Calculations on non-centrosymmetric orthorhombic Pca21 ZrO2 co-substituted with N on 1.56% of the anion positions and Cl on 1.56% of the anion positions (Pbcm-mediated uniform switching, O displaced through the metal planes, Zr32O62NCl supercell, no external stress) with HSE06 on r2SCAN+rVV10 geometries (remark: not checked against measurements) yield a switching barrier of 147.9 meV per formula unit.

Calculations on Pr-doped polar orthorhombic Hf0.5Zr0.5O2 (Pca2₁) with Pr on 6.25% of cation sites and charge-compensating vacancies on 1.56% of O sites (zero pressure, single Hf15Zr15Pr2O63 SQS realization, uniform (no nucleation or domain walls) switching through the tetragonal phase) with DFT (PBEsol) (remark: not checked against measurements; the tetragonal structure is distorted) yield a switching barrier of 47.2 meV per formula unit, an energy of the reversed state relative to the start, with the dopants left in place of 32.2 meV per formula unit and a spontaneous polarization (half the charge switched along c) of 48.3 μC/cm².

With HSE06 on r2SCAN+rVV10 geometries, we obtain for Nd-doped polar orthorhombic ZrO2 (Pca2₁) with Nd on 6.25% of cation sites and charge-compensating vacancies on 1.56% of O sites ((001) epitaxial film, 0% biaxial strain, alloy modeled by one Zr30Nd2O63 SQS, polarization reversal of 32 formula units along the lowest path found without constraints) (remark: not checked against measurements) a switching barrier of 19.6 meV per formula unit.

With DFT-LDA, we obtain for La/P co-substituted Pca2₁ HfO2 (La on 3.12% of cation sites, P on 3.12% of cation sites) (fully relaxed, one Hf30LaPO64 SQS, uniform shift-across (SA) switching path through Pbcm, O passing through the cation planes) (remark: not checked against measurements) a switching barrier of 166.4 meV per formula unit, an energy of the reversed state relative to the start, with the dopants left in place of 6.2 meV per formula unit and a spontaneous polarization (half the charge switched along c) of 72.8 μC/cm².

With r2SCAN+rVV10, we obtain for polar o-ZrO2 co-doped with cation-site Nb (6.25%) and anion-site N (3.12%) (stress-free, one SQS (Zr30Nb2O62N2), homogeneous switching, polar layers become spacers and spacers become polar) (remark: not checked against measurements; the band's highest image may be no saddle; another path to the same state is lower) a switching barrier of 95.2 meV per formula unit.

Calculations on wurtzite BeO with 4.17% Mg on the cation sublattice (stress-free, single Be46Mg2O48 special quasirandom structure, lowest-barrier path found without constraints for polarization reversal in 48 formula units) with r2SCAN meta-GGA (remark: not checked against measurements) yield a switching barrier of 48.6 meV per formula unit.

With DFT (PBEsol), we obtain for Sr/W co-substituted Pca2₁ ZrO2 (Sr on 6.25% of cation sites, W on 6.25% of cation sites) (stress-free, single Zr28Sr2W2O64 special quasirandom structure, lowest-barrier path found without constraints for polarization reversal in 32 formula units) (remark: not checked against measurements; its saddle is one of uniform reversal) a switching barrier of 9.1 meV per formula unit.

With r2SCAN+rVV10, we obtain for O-deficient orthorhombic Pca2_1 Hf0.5Zr0.5O2 with uncompensated vacancies on 1.56% of the O sites (+2% biaxially strained (001) film, disorder represented by a single Hf16Zr16O63 SQS, concerted polarization flip, polar and spacer layers exchanging roles) (remark: not checked against measurements; the path passes a structure below both polar states) a switching barrier of 27.8 meV per formula unit.